| Crystal | Method | Remark | Log10 of the equilibrium constant at 25 °C |
|---|---|---|---|
| aqueous equilibrium [SbCl3(OH)]⁻ + Cl⁻ + H⁺ ⇌ [SbCl4(H2O)]⁻ | LC-ωPBE-D3(BJ)/SMD//B3LYP-D4 with no outer waters and a literature proton hydration energy | not checked against measurements, and ωB97M-V/SMD's mean absolute error on binding constants is 8.1 log units | 4.9 |
| [MoO(OH)4]⁻ + HF = [MoOF(OH)3]⁻ + H2O (aqueous) | LC-ωPBE-D3(BJ)/SMD//B3LYP-D4 with no outer waters | not checked against measurements, and ωB97M-V/SMD's mean absolute error on binding constants is 8.1 log units | 8.8 |